DFT results

tetragonal Pd$_3$CoFe$_2$ (space group P4/mmm) by DFT (r2SCAN) → ΔE$_f$ -0.1 eV atom⁻¹
trigonal GaAg$_{14}$Li$_3$Br$_{18}$ (space group P31m) by r2SCAN+D4 → ΔE$_f$ -0.6 eV atom⁻¹
tetragonal Sn$_9$CuIrK$_4$ (space group I4mm) by r2SCAN+rVV10 → ΔE$_f$ -0.2 eV atom⁻¹
monoclinic Mg$_7$Ac$_4$Ge$_6$ (space group C2/m) by DFT (r2SCAN) → ΔE$_f$ -0.6 eV atom⁻¹
irarsite (IrAsS) (space group P2$_1$3) by r2SCAN+rVV10 → ΔE$_f$ -0.7 eV atom⁻¹
triclinic Nb$_2$GdO$_6$ (space group P$\bar{1}$) by DFT (r2SCAN) → ΔE$_f$ -3.1 eV atom⁻¹
monoclinic Hf$_3$N$_4$ (space group C2/m) by r2SCAN+rVV10 → ΔE$_f$ -1.9 eV atom⁻¹
SnSe2 (space group Fd-3m) by r2SCAN+rVV10 → ΔE$_f$ -0.4 eV atom⁻¹; vs experimental value: SnSe2 (P-3m1): formation enthalpy -121.34 kJ/mol
orthorhombic PbTa$_3$HfB$_4$ (space group Cmcm) by DFT (r2SCAN) → ΔE$_f$ -0.7 eV atom⁻¹
CdZnGe2N4 (space group I-4) by DFT (r2SCAN) → ΔE$_f$ -0.2 eV atom⁻¹
orthorhombic La$_2$Si (space group Pnma) by DFT (r2SCAN) → ΔE$_f$ -0.6 eV atom⁻¹
orthorhombic Pt$_8$Sr$_2$As (space group Amm2) by DFT (r2SCAN) → ΔE$_f$ -0.7 eV atom⁻¹
rhombohedral Y$_4$Lu$_6$Te$_{15}$ (space group R$\bar{3}$c) by r2SCAN+D4 → ΔE$_f$ -1.6 eV atom⁻¹
orthorhombic V$_2$TiLiN$_4$ (space group Cmmm) by DFT (PBEsol) → ΔE$_f$ -1.3 eV atom⁻¹
tetragonal Au$_{11}$AgCu$_{10}$Pd$_2$ (space group P4mm) by DFT (r2SCAN) → ΔE$_f$ -0.1 eV atom⁻¹
bixbyite-type Zr$_2$ON$_2$ (space group Ibca) by DFT (r2SCAN) → ΔE$_f$ -2.4 eV atom⁻¹
Er20Ru5RhPt54 (space group I4) by DFT (r2SCAN) → ΔE$_f$ -1.0 eV atom⁻¹
hexagonal HfMgS$_2$ (space group P6$_3$/mmc) by DFT (r2SCAN) → ΔE$_f$ -1.5 eV atom⁻¹
tetragonal RbCsS$_4$ (space group I$\bar{4}$2d) by r2SCAN+rVV10 → ΔE$_f$ -0.8 eV atom⁻¹
rhombohedral Zr$_{13}$C$_8$Se$_8$ (space group R$\bar{3}$m) by DFT (r2SCAN) → ΔE$_f$ -1.3 eV atom⁻¹
NaBa2AlO4 (space group Cmc21) by DFT (r2SCAN) → ΔE$_f$ -2.7 eV atom⁻¹
rhombohedral Mn$_3$Pb$_2$O$_8$ (space group R$\bar{3}$m) by r2SCAN+U+rVV10 → ΔE$_f$ -1.7 eV atom⁻¹
monoclinic ThTb$_6$Se$_8$ (space group C2/m) by DFT (r2SCAN) → ΔE$_f$ -2.1 eV atom⁻¹
orthorhombic CaSiN$_2$ (space group P2$_1$2$_1$2$_1$) by HSEsol → ΔE$_f$ -1.4 eV atom⁻¹
rhombohedral InScTlO$_2$ (space group R$\bar{3}$m) by DFT (r2SCAN) → ΔE$_f$ -2.1 eV atom⁻¹
orthorhombic Ti$_{11}$NiO$_{24}$ (space group Immm) by r2SCANh → ΔE$_f$ -3.1 eV atom⁻¹
triclinic Ti$_{12}$Zr$_4$Cs$_8$O$_{35}$Te (space group P1) by DFT (r2SCAN) → ΔE$_f$ -3.1 eV atom⁻¹
rhombohedral WMg$_3$O$_6$ (space group R$\bar{3}$) by hybrid DFT (HSE06) → ΔE$_f$ -2.6 eV atom⁻¹
MgHfSi2Te6 (space group R3) by DFT (r2SCAN) → ΔE$_f$ -0.6 eV atom⁻¹
LiRuZnSb (space group F-43m) by r2SCAN+rVV10 → ΔE$_f$ -0.2 eV atom⁻¹
orthorhombic AgBa$_2$O$_3$ (space group Pbcm) by DFT (r2SCAN) → ΔE$_f$ -2.0 eV atom⁻¹
BeSe (space group P63mc) by r2SCAN+rVV10 → ΔE$_f$ -0.9 eV atom⁻¹